First-principles data

At the r2SCAN+rVV10 level, Si(100)-p(2×2) + 6.8 N/nm², adsorbed on the bare buckled-dimer surface (in-plane supercell area: 1.18 nm2) (remark: a rebuilt layer, which a real surface needn't reach; from a provisional projection) shows an ICOHP_avg,before of retained Si–Si back bonds for surface Si that ends up bonded to 2 added N of -5.51 eV and a mean ICOHP of the intact Si–Si back bonds after modification, for surface Si bonded to 2 added N of -5.71 eV.
At the r2SCAN+rVV10 level, initially bare 4H-SiC(11-20), after adsorbing 14.9 HF per nm² (1.07 nm² cell) (remark: a rebuilt layer, which a real surface needn't reach; from a provisional projection) shows a back-bond strength as mean ICOHP before modification, C–Si bonds that stay intact at surface C bonding to 1 added H of -7.71 eV and a mean ICOHP per intact C–Si back bond in the modified surface, surface C carrying 1 added H of -7.41 eV.